crystal  space group  theory  result
K$_{2}$AgSb  Cmcm, orthorhombic  r2SCAN+rVV10 shifted to the HSE06 gap  RI (long-wavelength limit) 2.65; optical dielectric constant 7.04; n at 589 nm 3.45; birefringence in the long-wavelength limit 0.500; Δn(589 nm) 0.898; direct absorption onset at α = 1 μm⁻¹ 2.16 eV
Sr$_{2}$Pd$_{6}$SiP  R-3m, rhombohedral  r2SCAN  real dielectric function ε$_{1}$(633 nm) 2.8; absorptive part ε$_{2}$ of the complex permittivity for 633 nm light 15
YRh  Cmcm, orthorhombic  r2SCAN  Y 4d PDOS at E$_{F}$ (states/eV/Y atom) 0.15; Rh 4d PDOS at E$_{F}$ (states/eV/Rh atom) 0.12
Cs$_{2}$Cu$_{2}$IrO$_{6}$  R-3m, rhombohedral  r2SCAN+U  interband contribution to ε$_{2}$ at 0.5 eV 29; interband contribution to ε$_{2}$ at 0.75 eV 35; interband contribution to ε$_{2}$ at 1 eV 13; interband contribution to ε$_{2}$ at 1.25 eV 5.5; interband contribution to ε$_{2}$ at 1.5 eV 3.5; interband contribution to ε$_{2}$ at 2 eV 3.6